First-principles data

| formula | symmetry | case | method | result |
|---|---|---|---|---|
| Pt4Ag | R-3m | (10-11) surface, 9.5 Å film | PET-MAD-S 1.6 (machine-learned potential) | surface energy 1.7 J/m² |
| InAlPSb (11-20) | No. 156 | 4.2 Å film | HSE06 hybrid DFT | calculated smallest direct gap 2.389 eV |